{"compound": "rocksalt PbSe", "system": "Au_Pb, substitution level 1/16", "method": "AM05", "remark": "doubtful", "total magnetization of the cell [μB]": 0.415, "maximum spin magnetic moment on a single atom [μB]": 0.062}